When interstitial H (charge +1; 2.8 Å into the amorphous SiO2 from the interface; nearest its centre are H at 0.0 Å, O at 1.0 Å and Si at 2.3 Å) in a stack of model 2 of the amorphous SiO₂/amorphous InGaZnO₄ heterostructure is calculated with PBEsol on HSE06 geometries (remark: atoms' shifts narrowly missed their lab check; one small model of the interface), the defect-induced O 1s BE shift in the initial-state approximation (one atom, 1.0 Å from the defect center) is 2.93 eV, the defect-induced Si 2p BE shift in the initial-state approximation (one atom, 2.3 Å from the defect center) is 1.33 eV, the defect-induced O 1s BE shift in the initial-state approximation (one atom, 2.4 Å from the defect center) is 0.74 eV, the defect-induced In 3d BE shift in the initial-state approximation (one atom, 3.0 Å from the defect center) is 0.89 eV, the defect-induced O 1s BE shift in the initial-state approximation (one atom, 3.0 Å from the defect center) is 0.87 eV and the defect-induced O 1s BE shift without final-state effects (one atom 3.1 Å from the defect center, 3rd highest signed value of the 3 site types there) is 0.48 eV. We ran PBEsol on HSE06 geometries on an O vacancy (charge +1; spin moment 1 μB; 2.7 Å into the amorphous HfO2 from the SiO2/HfO2 interface nearest the channel's upper face; nearest its centre are Hf at 2.1 Å, Hf at 2.2 Å and O at 2.2 Å) in a stack of HfO₂/SiO₂ on a (001)-oriented silicon substrate (remark: atoms' shifts narrowly missed their lab check; one small model of the interface) and found that its defect-induced O 1s core-level binding energy shift (initial-state approximation, single atom at 3.4 Å from the defect centre, lower-valued of 2 groups there) is 0.05 eV, its defect-induced O 1s XPS binding energy shift in the initial-state approximation for the one atom of the higher-valued of 2 types located 3.4 Å from the center of the defect is 0.32 eV, its defect-induced Hf 4f BE shift in the initial-state approximation (one atom, 3.5 Å from the defect center) is 0.15 eV, its defect-induced O 1s BE shift in the initial-state approximation (one atom, 3.6 Å from the defect center) is 0.14 eV and its defect-induced O 1s BE shift in the initial-state approximation (one atom, 3.7 Å from the defect center) is 0.16 eV. When interstitial H (charge +1; 4.6 Å into the amorphous Hf0.5Zr0.5O2 from the interface; nearest its centre are H at 0.0 Å, O at 1.0 Å and O at 2.2 Å) in a stack of amorphous Hf0.5Zr0.5O2 on amorphous SiO2 is calculated with PBEsol on HSE06 geometries (remark: atoms' shifts narrowly missed their lab check; one small model of the interface), the defect-induced O 1s BE shift in the initial-state approximation (one atom, 1.0 Å from the defect center) is 1.63 eV, the defect-induced O 1s BE shift in the initial-state approximation (one atom, 2.2 Å from the defect center) is 0.25 eV, the defect-induced O 1s BE shift in the initial-state approximation (one atom, 2.3 Å from the defect center) is 0.23 eV, the defect-induced O 1s BE shift in the initial-state approximation (one atom, 2.4 Å from the defect center) is 0.21 eV, the defect-induced O 1s BE shift in the initial-state approximation (one atom, 2.7 Å from the defect center) is 0.22 eV and the defect-induced Hf 4f core-level binding energy shift (initial-state approximation, single atom at 2.7 Å from the defect centre, lower-valued of 2 groups there) is 0.34 eV. We ran PBEsol on HSE06 geometries on an O vacancy (charge +2; 2.7 Å into the amorphous SiO2 from the interface at the N face (000-1) of GaN; nearest its centre are O at 1.7 Å, Si at 1.9 Å and O at 2.4 Å) in a stack of SiO₂ on polar GaN surfaces (remark: atoms' shifts narrowly missed their lab check; one small model of the interface) and found that its defect-induced O 1s BE shift in the initial-state approximation (one atom, 2.8 Å from the defect center) is 0.85 eV, its defect-induced Si 2p BE shift in the initial-state approximation (one atom, 2.9 Å from the defect center) is 0.61 eV, its defect-induced O 1s BE shift in the initial-state approximation (one atom, 3.1 Å from the defect center) is 0.61 eV, its defect-induced O 1s BE shift in the initial-state approximation (one atom, 3.2 Å from the defect center) is 0.99 eV, its defect-induced Si 2p core-level binding energy shift (initial-state approximation, single atom at 3.2 Å from the defect centre, lower-valued of 2 groups there) is 1.93 eV and its defect-induced Si 2p XPS binding energy shift in the initial-state approximation for the one atom of the higher-valued of 2 types located 3.2 Å from the center of the defect is 2.21 eV. We ran PBEsol on HSE06 geometries on interstitial H (charge -1; 2.3 Å into the amorphous HfO2 from the interface; nearest its centre are H at 0.0 Å, Hf at 2.0 Å and Hf at 2.0 Å) in a stack of a-HfO₂-coated a-Al₂O₃ (remark: atoms' shifts narrowly missed their lab check; one small model of the interface) and found that its defect-induced O 1s BE shift in the initial-state approximation (one atom, 2.7 Å from the defect center) is -0.17 eV, its defect-induced O 1s BE shift in the initial-state approximation (one atom, 2.8 Å from the defect center) is -0.16 eV, its defect-induced Hf 4f BE shift in the initial-state approximation (one atom, 3.1 Å from the defect center) is -0.19 eV, its defect-induced Hf 4f BE shift in the initial-state approximation (one atom, 3.3 Å from the defect center) is -0.13 eV, its defect-induced O 1s BE shift in the initial-state approximation (one atom, 3.5 Å from the defect center) is -0.12 eV and its defect-induced O 1s core-level binding energy shift (initial-state approximation, single atom at 3.6 Å from the defect centre, lower-valued of 2 groups there) is -0.38 eV. When an O vacancy with added H and F (charge +2; 0.6 Å into the amorphous InGaZnO4 from the interface; nearest its centre are F at 1.1 Å, Al at 1.8 Å and H at 2.1 Å) in a stack of a-Al₂O₃-coated a-InGaZnO₄ is calculated with PBEsol on HSE06 geometries (remark: atoms' shifts narrowly missed their lab check; one small model of the interface; includes a wider rearrangement of the stack; an unsure alignment), the defect-induced O 1s BE shift in the initial-state approximation (one atom, 3.4 Å from the defect center) is 0.12 eV, the defect-induced O 1s BE shift in the initial-state approximation (one atom, 3.5 Å from the defect center) is 0.40 eV, the defect-induced O 1s BE shift in the initial-state approximation (one atom, 3.6 Å from the defect center) is 0.27 eV, the defect-induced Ga 2p BE shift in the initial-state approximation (one atom, 3.7 Å from the defect center) is 0.02 eV, the defect-induced Al 2p BE shift in the initial-state approximation (one atom, 3.8 Å from the defect center) is 0.08 eV and the defect-induced O 1s BE shift in the initial-state approximation (one atom, 3.8 Å from the defect center) is 0.05 eV. When interstitial H (charge 0; spin moment 1 μB; 0.6 Å into the amorphous SiO2 from the interface; nearest its centre are H at 0.0 Å, Si at 1.5 Å and O at 2.5 Å) in a stack of SiO₂/Si₀.₇₅Ge₀.₂₅(001) stack with the Si₀.₇₅Ge₀.₂₅ coherently strained to silicon is calculated with PBEsol on HSE06 geometries (remark: atoms' shifts narrowly missed their lab check; one small model of the interface; the alloy is an ordered stand-in; includes a wider rearrangement of the stack), the defect-induced O 1s BE shift in the initial-state approximation (one atom, 3.1 Å from the defect center) is 0.10 eV, the defect-induced Si 2p BE shift in the initial-state approximation (one atom, 3.1 Å from the defect center) is -0.16 eV, the defect-induced Si 2p BE shift without final-state effects (one atom 3.2 Å from the defect center, 3rd highest signed value of the 3 site types there) is -0.01 eV, the initial-state Si 2p BE shift due to the defect for the atom with the 2nd highest of 3 distinct values 3.2 Å from its center is 0.07 eV, the initial-state Si 2p binding-energy shift caused by the defect (mean over 2 atoms 3.2 Å from the defect's centre, the highest in value of 3 sorts there) is 0.43 eV and the defect-induced O 1s BE shift in the initial-state approximation (one atom, 3.5 Å from the defect center) is 0.03 eV. We ran PBEsol on r2SCAN geometries on interstitial B (0.6 Å outside the electrode's outer plane; nearest its centre are B at 0.0 Å, Al at 2.1 Å and Al at 2.1 Å) in a stack of monoclinic HfO2(001) between Ti3AlC(001) electrodes (remark: atoms' shifts narrowly missed their lab check; one small model of the interface; the stack's own moments are left out) and found that its defect-induced O 1s core-level binding energy shift (initial-state approximation, single atom at 3.0 Å from the defect centre, lower-valued of 2 groups there) is -0.12 eV, its defect-induced O 1s XPS binding energy shift in the initial-state approximation for the one atom of the higher-valued of 2 types located 3.0 Å from the center of the defect is 0.01 eV, its defect-induced Hf 4f BE shift in the initial-state approximation (one atom, 3.1 Å from the defect center) is 0.00 eV, its defect-induced O 1s BE shift in the initial-state approximation (one atom, 3.1 Å from the defect center) is -0.12 eV, its defect-induced O 1s BE shift in the initial-state approximation (one atom, 3.2 Å from the defect center) is -0.17 eV and its mean initial-state C 1s core-electron binding energy shift (ΔCEBE) induced by the defect on 2 atoms lying 3.3 Å from its centre is -0.04 eV. When an O vacancy (2.0 Å into the amorphous Al2O3 from the electrode's outer plane; nearest its centre are Al at 2.0 Å, O at 2.1 Å and Ta at 2.2 Å) in a stack of sandwich of non-crystalline Al₂O₃ between TaN(001) slabs (oxygen content raised by 4.8 atoms per nm²) is calculated with PBEsol on r2SCAN geometries (remark: atoms' shifts narrowly missed their lab check; one small model of the interface; the stack has a lower, rebuilt form; includes a wider rearrangement of the stack), the defect-induced O 1s BE shift in the initial-state approximation (one atom, 2.8 Å from the defect center) is 0.40 eV, the defect-induced N 1s BE shift in the initial-state approximation (one atom, 2.9 Å from the defect center) is 0.38 eV, the defect-induced O 1s BE shift in the initial-state approximation (one atom, 3.0 Å from the defect center) is -0.64 eV, the defect-induced Al 2p BE shift in the initial-state approximation (one atom, 3.0 Å from the defect center) is 0.28 eV, the defect-induced N 1s BE shift in the initial-state approximation (one atom, 3.1 Å from the defect center) is -0.15 eV and the defect-induced O 1s core-level binding energy shift (initial-state approximation, single atom at 3.1 Å from the defect centre, lower-valued of 2 groups there) is 0.09 eV. When an O vacancy (charge +2; 1.9 Å into the amorphous Al2O3 from the interface; nearest its centre are O at 1.4 Å, Al at 1.7 Å and O at 1.7 Å) in a stack of non-crystalline Al₂O₃ on the (-201) plane of beta-phase Ga₂O₃ is calculated with PBEsol on HSE06 geometries (remark: atoms' shifts narrowly missed their lab check; one small model of the interface; the glass has partly ordered), the defect-induced O 1s BE shift in the initial-state approximation (one atom, 1.4 Å from the defect center) is 1.02 eV, the defect-induced Al 2p BE shift in the initial-state approximation (one atom, 1.7 Å from the defect center) is 0.96 eV, the defect-induced O 1s BE shift in the initial-state approximation (one atom, 1.7 Å from the defect center) is 1.67 eV, the defect-induced Al 2p BE shift in the initial-state approximation (one atom, 1.9 Å from the defect center) is 0.64 eV, the defect-induced Al 2p BE shift in the initial-state approximation (one atom, 2.0 Å from the defect center) is 0.74 eV and the defect-induced O 1s BE shift in the initial-state approximation (one atom, 2.1 Å from the defect center) is 1.25 eV. We ran PBEsol on r2SCAN geometries on La on Zr's site (2.7 Å into the orthorhombic Hf0.5Zr0.5O2 from the electrode's outer plane that the polarization points towards; nearest its centre are La at 0.0 Å, O at 2.3 Å and O at 2.4 Å) in a stack of orthorhombic-phase Hf₀.₅Zr₀.₅O₂ layer contacted on both sides by W(001), with oxygen added at 6.0 atoms nm⁻² (remark: atoms' shifts narrowly missed their lab check; one small model of the interface; the stack has a lower, rebuilt form; includes a wider rearrangement of the stack) and found that its defect-induced O 1s BE shift in the initial-state approximation (one atom, 2.3 Å from the defect center) is 0.04 eV, its defect-induced O 1s BE shift in the initial-state approximation (one atom, 2.4 Å from the defect center) is 0.12 eV, its defect-induced O 1s BE shift without final-state effects (one atom 2.5 Å from the defect center, 3rd highest signed value of the 3 site types there) is -0.36 eV, its initial-state defect-induced O 1s BE shift (mean of 2 atoms, 2.5 Å from the defect's centre, 2nd highest of 3 sorts there) is -0.04 eV, its defect-induced initial-state O 1s binding-energy shift for one atom 2.5 Å from the defect center (highest value among 3 site types at that distance) is 0.61 eV and its defect-induced O 1s BE shift in the initial-state approximation (one atom, 2.6 Å from the defect center) is -0.21 eV. When an O vacancy (charge 0; 6.2 Å into the amorphous HfO2 from the interface; nearest its centre are Hf at 2.1 Å, Hf at 2.1 Å and O at 2.4 Å) in a stack of a-HfO₂ on monolayer WS₂ is calculated with PBEsol on HSE06+D3(BJ) geometries (remark: atoms' shifts narrowly missed their lab check; one small model of the interface), the defect-induced O 1s BE shift without final-state effects (one atom 3.7 Å from the defect center, 3rd highest signed value of the 3 site types there) is -0.07 eV, the initial-state O 1s BE shift due to the defect for the atom with the 2nd highest of 3 distinct values 3.7 Å from its center is 0.00 eV and the defect-induced initial-state O 1s binding-energy shift for one atom 3.7 Å from the defect center (highest value among 3 site types at that distance) is 0.12 eV.